Computed values

When La6N5S (C2/m) is calculated with DFT (r2SCAN), the ΔE_f is -1.66 eV/atom.
We ran DFT (r2SCAN) on RhPd₈Au₂ (C2/m, No. 12) and found that its mean atoms-in-molecules (AIM) basin volume for Rh is 14.7 Å^3, its mean atoms-in-molecules (AIM) basin volume for Pd is 15.0 Å^3 and its mean atoms-in-molecules (AIM) basin volume for Au is 17.0 Å^3.